gallium-doped ZrO2 in the polar Pca2_1 phase, Ga on 6.25% of cation sites with compensating V_O on 1.56% of O sites (Zr30Ga2O63 SQS (one configuration), (001) film strained biaxially by -3%, collective polarization reversal, o-t-o path) was studied in r2SCAN+rVV10 (remark: not checked against measurements), where its energy barrier to polarisation reversal, ΔEb equals 57.0 meV per formula unit, its end-point energy difference of the switching path (final minus initial) at fixed dopant arrangement equals 39.9 meV per formula unit and its c-axis spontaneous polarization, half the polarization change on switching equals 54.3 μC/cm2.
Within LDA, In-substituted wurtzite GaN (8.33% cation-site substitution) (film orientation (0001), 0% biaxial strain, single quasi-random Ga44In4N48 supercell, lowest unconstrained path located for switching 48 formula units) (remark: not checked against measurements) is found to have an energy barrier to polarisation reversal, ΔEb of 120.1 meV per formula unit.
Within HSE06 on r2SCAN+rVV10 geometries, polar orthorhombic (Pca21) ZrO2 with Al on 6.25% of the cation sites and W on 3.12% of the cation sites (zero stress, single Zr29Al2WO64 SQS cell, homogeneous polarization switching with polar and spacer layers interchanged) (remark: not checked against measurements) is found to have an energy barrier to polarisation reversal, ΔEb of 17.4 meV per formula unit.
Within r2SCAN+rVV10, Ta,N-codoped polar orthorhombic Hf0.5Zr0.5O2 (Pca2₁) with Ta on 12.5% of cation sites and N on 6.25% of anion sites (zero stress, single Hf14Zr14Ta4O60N4 SQS cell, homogeneous polarization switching with polar and spacer layers interchanged) (remark: not checked against measurements; another path to the same state is lower) is found to have an energy barrier to polarisation reversal, ΔEb of 96.8 meV per formula unit.
polar orthorhombic (Pca21) Hf0.5Zr0.5O2 with N on 3.12% of the anion sites and F on 3.12% of the anion sites (zero stress, single Hf16Zr16O60N2F2 SQS cell, homogeneous polarization switching with polar and spacer layers interchanged) was studied in LDA (remark: not checked against measurements), where its energy barrier to polarisation reversal, ΔEb equals 74.8 meV per formula unit, its end-point energy difference of the switching path (final minus initial) at fixed dopant arrangement equals 51.4 meV per formula unit and its c-axis spontaneous polarization, half the polarization change on switching equals 52.6 μC/cm2.
Within HSE06 on r2SCAN+rVV10 geometries, yttrium-doped HfO2 in the polar Pca2_1 phase, Y on 6.25% of cation sites with compensating V_O on 1.56% of O sites (Hf30Y2O63 SQS (one configuration), (111) film strained biaxially by +3%, collective polarization reversal, o-t-o path) (remark: not checked against measurements; the tetragonal structure is no minimum here, so the path may pass by others) is found to have an energy barrier to polarisation reversal, ΔEb of 33.9 meV per formula unit.
Within LDA, barium-doped Hf0.5Zr0.5O2 in the polar Pca2_1 phase, Ba on 3.12% of cation sites with compensating V_O on 1.56% of O sites (film orientation (111), -3% biaxial strain, single quasi-random Zr16Hf15BaO63 supercell, lowest unconstrained path located for switching 32 formula units) (remark: not checked against measurements) is found to have an energy barrier to polarisation reversal, ΔEb of 22.2 meV per formula unit.
Within LDA, wurtzite AlN:Hf with 6.25% cation-site substitution and 2.08% of cation sites vacant for charge compensation (biaxially strained (+3%) (0001) film, single Al44Hf3N48 SQS, coherent polarization reversal through the layered hexagonal phase) (remark: not checked against measurements) is found to have an energy barrier to polarisation reversal, ΔEb of 132.4 meV per formula unit, an end-point energy difference of the switching path (final minus initial) at fixed dopant arrangement of 1.2 meV per formula unit and a c-axis spontaneous polarization, half the polarization change on switching of 112.4 μC/cm2.
Within HSE06 on r2SCAN+rVV10 geometries, wurtzite Al0.75Sc0.25N with Ti on 8.33% of the cation sites and C on 8.33% of the anion sites (stress-free, one quasi-random Al32Sc12Ti4C4N44 cell, uniform polarization reversal through the layered hexagonal structure) (remark: not checked against measurements) is found to have an energy barrier to polarisation reversal, ΔEb of 91.4 meV per formula unit.
polar orthorhombic (Pca21) Hf0.5Zr0.5O2 with uncompensated vacancies on 1.56% of the O sites ((001) film at +2% biaxial strain, one quasi-random Hf16Zr16O63 cell, uniform polarization reversal with the polar and spacer layers swapping roles) was studied in LDA (remark: not checked against measurements), where its energy barrier to polarisation reversal, ΔEb equals 34.0 meV per formula unit, its end-point energy difference of the switching path (final minus initial) at fixed dopant arrangement equals 9.1 meV per formula unit and its c-axis spontaneous polarization, half the polarization change on switching equals 51.4 μC/cm2.
Within r2SCAN, wurtzite GaN with Mg on 16.7% of the cation sites and Si on 16.7% of the cation sites ((0001) film at 0% biaxial strain, one quasi-random Ga32Mg8Si8N48 cell, uniform polarization reversal through the layered hexagonal structure) (remark: not checked against measurements) is found to have an energy barrier to polarisation reversal, ΔEb of 522.7 meV per formula unit, an end-point energy difference of the switching path (final minus initial) at fixed dopant arrangement of 3.0 meV per formula unit and a c-axis spontaneous polarization, half the polarization change on switching of 133.9 μC/cm2.
Within LDA, w-AlN:(Si,C) with Si substituting 2.08% of cations and C substituting 2.08% of anions (zero external stress, single Al47SiCN47 SQS cell, lowest-lying free (unconstrained) switching path found, 48-f.u. cell) (remark: not checked against measurements) is found to have an energy barrier to polarisation reversal, ΔEb of 91.7 meV per formula unit.
Within r2SCAN, beryllium- and zirconium-codoped wurtzite GaN, with 4.17% and 4.17% of cation sites occupied, respectively (zero external stress, single Ga44Be2Zr2N48 SQS cell, lowest-lying free (unconstrained) switching path found, 48-f.u. cell) (remark: not checked against measurements) is found to have an energy barrier to polarisation reversal, ΔEb of 107.4 meV per formula unit.
polar orthorhombic (Pca21) HfO2 with Mg on 3.12% of the cation sites and W on 3.12% of the cation sites (zero pressure, single Hf30MgWO64 SQS realization, uniform (no nucleation or domain walls) switching through the tetragonal phase) was studied in LDA (remark: not checked against measurements; the tetragonal structure is no minimum here, so the path may pass by others), where its energy barrier to polarisation reversal, ΔEb equals 70.2 meV per formula unit, its end-point energy difference of the switching path (final minus initial) at fixed dopant arrangement equals -0.7 meV per formula unit and its c-axis spontaneous polarization, half the polarization change on switching equals 56.5 μC/cm2.
Sn-alloyed polar Pca2₁ ZrO2 with Sn on 6.25% of cation sites (film orientation (111), 0% biaxial strain, single quasi-random Zr30Sn2O64 supercell, lowest unconstrained path located for switching 32 formula units) was studied in LDA (remark: not checked against measurements), where its energy barrier to polarisation reversal, ΔEb equals 34.4 meV per formula unit.
Within r2SCAN+rVV10, wurtzite ZnO with Cd on 25% of the cation sites ((0001) film at +3% biaxial strain, one quasi-random Zn36Cd12O48 cell, lowest unconstrained path found for polarization reversal in 48 formula units) (remark: not checked against measurements) is found to have an energy barrier to polarisation reversal, ΔEb of 43.0 meV per formula unit.
Within LDA, magnesium- and silicon-codoped wurtzite GaN, with 8.33% and 8.33% of cation sites occupied, respectively (biaxially strained (+2%) (0001) film, single Ga40Mg4Si4N48 SQS, coherent polarization reversal through the layered hexagonal phase) (remark: not checked against measurements) is found to have an energy barrier to polarisation reversal, ΔEb of 435.9 meV per formula unit, an end-point energy difference of the switching path (final minus initial) at fixed dopant arrangement of 2.0 meV per formula unit and a c-axis spontaneous polarization, half the polarization change on switching of 129.4 μC/cm2.
Within r2SCAN, polar orthorhombic (Pca21) HfO2 with Ba on 6.25% of the cation sites and Mo on 6.25% of the cation sites (zero stress, single Hf28Ba2Mo2O64 SQS cell, homogeneous polarization switching with polar and spacer layers interchanged) (remark: not checked against measurements) is found to have an energy barrier to polarisation reversal, ΔEb of 15.3 meV per formula unit, an end-point energy difference of the switching path (final minus initial) at fixed dopant arrangement of -7.9 meV per formula unit and a c-axis spontaneous polarization, half the polarization change on switching of 44.2 μC/cm2.
Within LDA, Al,H-codoped polar orthorhombic ZrO2 (Pca2₁) with Al on 6.25% of cation sites and H on 3.12% of anion sites (zero external stress, single Zr30Al2O62H2 SQS cell, lowest-lying free (unconstrained) switching path found, 32-f.u. cell) (remark: not checked against measurements) is found to have an energy barrier to polarisation reversal, ΔEb of 36.0 meV per formula unit.
Within r2SCAN+rVV10, polar orthorhombic (Pca21) ZrO2 with La on 6.25% of the cation sites and Mo on 3.12% of the cation sites (zero external stress, single Zr29La2MoO64 SQS cell, lowest-lying free (unconstrained) switching path found, 32-f.u. cell) (remark: not checked against measurements) is found to have an energy barrier to polarisation reversal, ΔEb of 12.3 meV per formula unit.
polar orthorhombic (Pca21) HfO2 with Mg on 6.25% of the cation sites and W on 6.25% of the cation sites (fully relaxed, one Hf28Mg2W2O64 SQS, uniform shift-across (SA) switching path through Pbcm, O passing through the cation planes) was studied in LDA (remark: not checked against measurements), where its energy barrier to polarisation reversal, ΔEb equals 149.1 meV per formula unit, its end-point energy difference of the switching path (final minus initial) at fixed dopant arrangement equals 1.6 meV per formula unit and its c-axis spontaneous polarization, half the polarization change on switching equals 68.6 μC/cm2.
Within HSE06 on r2SCAN+rVV10 geometries, polar orthorhombic (Pca21) ZrO2 with uncompensated vacancies on 3.12% of the O sites ((001) film at -2% biaxial strain, Zr32O62 cell, uniform polarization reversal through the tetragonal structure) (remark: not checked against measurements) is found to have an energy barrier to polarisation reversal, ΔEb of 39.8 meV per formula unit.
wurtzite Al0.75Sc0.25N:Hf with 6.25% cation-site substitution and 2.08% of cation sites vacant for charge compensation (biaxially strained (-1%) (0001) film, single Al32Sc12Hf3N48 SQS, coherent polarization reversal through the layered hexagonal phase) was studied in r2SCAN+rVV10 (remark: not checked against measurements), where its energy barrier to polarisation reversal, ΔEb equals 256.4 meV per formula unit, its end-point energy difference of the switching path (final minus initial) at fixed dopant arrangement equals 9.7 meV per formula unit and its c-axis spontaneous polarization, half the polarization change on switching equals 108.5 μC/cm2.
calcium- and zirconium-codoped wurtzite GaN, with 8.33% and 8.33% of cation sites occupied, respectively (film orientation (0001), -2% biaxial strain, single quasi-random Ga40Ca4Zr4N48 supercell, lowest unconstrained path located for switching 48 formula units) was studied in r2SCAN+rVV10 (remark: not checked against measurements), where its energy barrier to polarisation reversal, ΔEb equals 102.8 meV per formula unit.
polar orthorhombic (Pca21) HfO2 with N on 3.12% of the anion sites and F on 3.12% of the anion sites (mechanically free, Hf32O60N2F2 cell, lowest of the unconstrained pathways found for reversing the polarization of 32 formula units) was studied in PBEsol (remark: not checked against measurements), where its energy barrier to polarisation reversal, ΔEb equals 60.9 meV per formula unit.
holmium-doped HfO2 in the polar Pca2_1 phase, Ho on 6.25% of cation sites with compensating V_O on 1.56% of O sites (fully relaxed, one Hf30Ho2O63 SQS, uniform shift-across (SA) switching path through Pbcm, O passing through the cation planes) was studied in r2SCAN+rVV10 (remark: not checked against measurements), where its energy barrier to polarisation reversal, ΔEb equals 163.8 meV per formula unit, its end-point energy difference of the switching path (final minus initial) at fixed dopant arrangement equals 3.1 meV per formula unit and its c-axis spontaneous polarization, half the polarization change on switching equals 67.3 μC/cm2.
Within HSE06 on r2SCAN+rVV10 geometries, lithium-doped Hf0.5Zr0.5O2 in the polar Pca2_1 phase, Li on 6.25% of cation sites with compensating V_O on 4.69% of O sites (fully relaxed, one Hf15Zr15Li2O61 SQS, uniform shift-across (SA) switching path through Pbcm, O passing through the cation planes) (remark: not checked against measurements; the polar phase is strongly distorted) is found to have an energy barrier to polarisation reversal, ΔEb of 187.0 meV per formula unit.
Within LDA, polar orthorhombic (Pca21) HfO2 with Mg on 3.12% of the cation sites and Nb on 6.25% of the cation sites (stress-free, one quasi-random Hf29Nb2MgO64 cell, uniform polarization reversal through the tetragonal structure) (remark: not checked against measurements) is found to have an energy barrier to polarisation reversal, ΔEb of 67.6 meV per formula unit, an end-point energy difference of the switching path (final minus initial) at fixed dopant arrangement of -1.0 meV per formula unit and a c-axis spontaneous polarization, half the polarization change on switching of 57.0 μC/cm2.
Within PBEsol, polar orthorhombic (Pca21) ZrO2 with N on 3.12% of the anion sites and Cl on 3.12% of the anion sites (zero stress, Zr32O60N2Cl2 supercell, homogeneous polarization switching via the tetragonal phase) (remark: not checked against measurements) is found to have an energy barrier to polarisation reversal, ΔEb of 73.1 meV per formula unit, an end-point energy difference of the switching path (final minus initial) at fixed dopant arrangement of 7.6 meV per formula unit and a c-axis spontaneous polarization, half the polarization change on switching of 52.2 μC/cm2.
magnesium-doped HfO2 in the polar Pca2_1 phase, Mg on 6.25% of cation sites with compensating V_O on 3.12% of O sites (Hf30Mg2O62 SQS (one configuration), (001) film strained biaxially by -2%, collective polarization reversal with role reversal of polar and spacer layers) was studied in PBEsol (remark: not checked against measurements), where its energy barrier to polarisation reversal, ΔEb equals 62.4 meV per formula unit, its end-point energy difference of the switching path (final minus initial) at fixed dopant arrangement equals 48.1 meV per formula unit and its c-axis spontaneous polarization, half the polarization change on switching equals 49.3 μC/cm2.
zinc- and silicon-codoped wurtzite AlN, with 16.7% and 16.7% of cation sites occupied, respectively (biaxially strained (+1%) (0001) film, single Al32Zn8Si8N48 SQS, coherent polarization reversal through the layered hexagonal phase) was studied in LDA (remark: not checked against measurements), where its energy barrier to polarisation reversal, ΔEb equals 415.8 meV per formula unit, its end-point energy difference of the switching path (final minus initial) at fixed dopant arrangement equals 0.0 meV per formula unit and its c-axis spontaneous polarization, half the polarization change on switching equals 135.1 μC/cm2.
Within HSE06 on r2SCAN+rVV10 geometries, polar orthorhombic (Pca21) ZrO2 with N on 1.56% of the anion sites and F on 1.56% of the anion sites (homogeneous switching, Pca2_1 → Pbcm → Pca2_1 with O crossing the cation planes, stress-free Zr32O62NF cell) (remark: not checked against measurements) is found to have an energy barrier to polarisation reversal, ΔEb of 161.6 meV per formula unit.